First-principles data

Calculations on a pair of neutral Co and Ag atoms in vacuum (pair energy minus the sum of the isolated-atom energies, lowest state found) with scalar-relativistic Hartree-Fock (remark: not checked against measurements) yield an interaction energy (0.3 Å apart) of 8089.3 eV, an interaction energy (0.35 Å apart) of 5437.7 eV, an interaction energy (0.4 Å apart) of 3778.8 eV, an interaction energy (0.45 Å apart) of 2716.7 eV, an interaction energy (0.5 Å apart) of 1996.1 eV and an interaction energy (0.6 Å apart) of 1049.4 eV. Calculations on B_i migration in titanium aluminide in P4/mmm, #123 (∥ [001] (fastest axis), P_B2H6 = P_H2 = 1 bar, dilute behavior assumed, formation of compound phases excluded) with PBEsol + harmonic transition-state theory on rescaled r2SCAN geometries and vibrations (remark: not checked against measurements; run without spin, though r2SCAN would give the crystal moments; beyond the dilute limit, so only a formal value) yield a log10 of the permeability in atoms/(m s) (100 °C) of 0.4, a log10 of the permeability in atoms/(m s) (400 °C) of 12.8 and a log10 of the permeability in atoms/(m s) (800 °C) of 18.7. Calculations on monoclinic (P21/c) Hf0.5Zr0.5O2 with Ge on 6.25% of the cation sites (clamped to the polar phase's (001) plane at -2% biaxial strain, in its own lowest orientation, one quasi-random Hf15Zr15Ge2O64 cell) with r2SCAN meta-GGA (remark: not checked against measurements) yield a calculated band gap (counting any defect levels) of 4.06 eV. With LAK on r2SCAN+rVV10 geometries, we obtain for Ta-doped 2H-MoSe2 (P63/mmc, 12.5% of Mo sites substituted, 2.0×10²¹ cm⁻³) (layered bulk, periodic dopants (q = 0), undoped r2SCAN+rVV10 cell, w/o SOC) (remark: the same calculation in HSE06 missed its lab check; the sampled k-points may miss some valleys) an optical effective mass of the holes of 1.03 m_e and a unscreened plasma energy of 1.65 eV. With r2SCAN+rVV10, we obtain for the reaction O-H* + Ru(C6H6)(chd) → O-Ru(C6H6)(chd·H)* (Ru(C6H6)(chd) = (benzene)(1,3-cyclohexadiene)ruthenium) at a full inhibitor layer of (dimethylamino)trimethylsilane (bound by SiMe3(NMe2) + H* → SiC3H9* + C2H7N; 0.7 per nm²) on methyl-terminated amorphous SiO2 with residual OH (2.8 Si-CH3 and 1.4 OH per nm²), a model of SiOCH (1.45 nm² of surface per supercell) (remark: not checked against measurements; one patch of a glass that a learned potential made; the slab may have a lower form) a transition-state energy (relative to the separated reactants) of 1.02 eV, an activation barrier (from the adsorbed state) of 1.65 eV, a shift of the transition-state energy by the inhibitor (inhibited less uninhibited surface, each at its best site) of 0.82 eV and a reaction energy (from the separated reactants to the adsorbed products) of -0.12 eV. Calculations on an amorphous Al2O3/bixbyite In2O3(001) heterostructure containing a near-interface W_In center with extra H (depth into In2O3 (bixbyite) from interface 1: 0.9 Å) with HSE06 hybrid DFT (remark: one site in one model; this method missed its lab check) yield an isotropic W-183 hyperfine coupling of the atom with the most spin (charge state +1) of -125.8 MHz. Calculations on the etch step (*Si)(*SiH)2SiH + HF(g) → (*SiH)2SiHF + *SiH (HF breaking the Si-Si back bond) on Si(110) with a monolayer of H (one on each outermost Si atom) (simulation box with 1.25 nm² in-plane area) with transition-state theory on HSE06-D3(BJ)//r2SCAN+rVV10 (remark: r2SCAN+rVV10 missed its lab check on barriers) yield a log10 of the rate of crossing the barrier in s⁻¹ (from the gas at 1 Torr, per free site, 25 °C) of -27.3, a log10 of the rate of crossing the barrier in s⁻¹ (from the gas at 1 Torr, per free site, 250 °C) of -14.1, a log10 of the rate of crossing the barrier in s⁻¹ (from the gas at 1 Torr, per free site, 600 °C) of -7.1 and a log10 of the rate constant of crossing the barrier in s⁻¹ (from the adsorbed state, 25 °C) of -20.8. With HSE06 on r2SCAN geometries, we obtain for an In atom (neighbours O at 2.07, 2.11, 2.15, 2.19, 2.28 and 2.54 Å; nearest metal Ga at 3.12 Å; 5.23 Å from the defect) at an O vacancy (charge +1; the missing O was bonded to 3 In; nearest metals In at 2.1 Å, In at 2.3 Å, In at 3.0 Å, Zn at 3.4 Å and Zn at 3.4 Å) in a-In–Ga–Zn–O with cation ratio In:Ga:Zn = 3:1:2 (remark: a learned potential made the glass; it may ionize in a larger cell; this form is never the stable one in HSE06) a net s spin on the atom (in its PAW sphere) of 0.003 electrons, a net p spin on the atom (in its PAW sphere) of 0.000 electrons and a net d spin on the atom (in its PAW sphere) of 0.000 electrons. With transition-state theory on r2SCAN+rVV10, we obtain for the reaction Ru(chd)(CO)3 → Ru(chd)(CO)2* + CO* (Ru(chd)(CO)3 = tricarbonyl(1,3-cyclohexadiene)ruthenium) at a full inhibitor layer of butylphosphonic acid (bound by BuPO3H2 → PC4H10O3* + ½ H2; 5.7 per nm²) on clean ruthenium (0001) surface (supercell area 1.57 nm², p_gas = 10 Pa) (remark: not checked against measurements; a surface atom is drawn up, over an unknown barrier; from a constrained structure, not a true saddle; other bonds change too; the reference layer relaxed to a lower form; the top may be a constrained point on the way into the layer; with estimated vibrations) a Arrhenius activation energy of the reaction from the adsorbed state (250 °C) of 6.35 eV, a log10 of the rate constant of the reaction from the adsorbed state in s⁻¹ (250 °C) of -51.0 and a log10 of the reaction probability per collision (250 °C) of -64.4. With r2SCAN meta-GGA, we obtain for (111) cleavage through a layer of substitutional P on Cu sites in copper in Fm-3m, #225 (phosphorus sheet concentration 4.52/nm², equivalent to 1 in every 4 primitive planar cells, neutral supercell, to be split at an interlayer distance of 2.06 Å, P in the still intact crystal) a Bader charge of P of -0.53 e, a shortest P-Cu distance of 2.529 Å and an expansion normal to the sheet of 0.02 Å. With r2SCAN + SOC, we obtain for Ta3Ga2 in P4/mbm, #127 (structure optimized with r2SCAN) a ballistic conductance per area (across the (001) plane) of 0.548 ×10¹⁵ S/m², a ballistic conductance per area (across the (100) plane) of 0.300 ×10¹⁵ S/m², a ballistic conductance per area (across the (110) plane) of 0.285 ×10¹⁵ S/m², a ballistic conductance per area (across the (101) plane) of 0.497 ×10¹⁵ S/m² and a ballistic conductance per area (across the (111) plane) of 0.462 ×10¹⁵ S/m². With GGA-PBEsol, we obtain for Sb on Nb's site in Nb in Im-3m (remark: this method makes the host too soft in shear; this method missed its lab check) a change in formation energy at a hydrostatic volume change of -1.5% of 41 meV, a change in formation energy at a hydrostatic volume change of +1.5% of -40 meV, a change in formation energy at -2% biaxial strain in the (110) plane of 49 meV, a change in formation energy at +2% biaxial strain in the (110) plane of 5 meV, a change in formation energy at -1% strain under uniaxial stress along [100] of 7 meV and a change in formation energy at +1% strain under uniaxial stress along [100] of -10 meV. Calculations on the band of the O-H stretch of weakly hydrogen-bonded OH bonded to three Mg and Mo (2 modes per cell) at the reacting site after the step O-H* + MoO2Cl2 → O-MoO2Cl* + HCl on hydroxylated MgO(111), with 13.1 bridging OH per nm² (computational cell 0.9 nm² in area) with GGA-PBEsol (remark: not checked against measurements; the product may have lower forms; rough, from few k-points) yield an infrared intensity (per cell, summed over both in-plane directions) of 150 km/mol. With ωB97X-D3(BJ), we obtain for gaseous GaBr (name: gallium monobromide) a Ga-Br distance of 2.354 Å. With rev-vdW-DF2, we obtain for the reaction RhO(acac)* → Rh(acac)* + O* on Rh(211) (acac: acetylacetonate) (remark: this method puts whole depositions too far uphill) a reaction energy (each species adsorbed separately) of -0.03 eV. Calculations on (Mg, Hf)-codoped w-Al0.75Sc0.25N with Mg on 4.17% and Hf on 4.17% of cation sites (zero pressure, one Al32Sc12Hf2Mg2N48 SQS, single-domain state) with DFT-LDA (remark: not checked against measurements) yield a piezoelectric constant e33 of 2.69 C/m², a piezoelectric constant e31 of -0.79 C/m², a piezoelectric constant e15 of -0.29 C/m² and a piezoelectric constant e31,f of a clamped film of -2.61 C/m².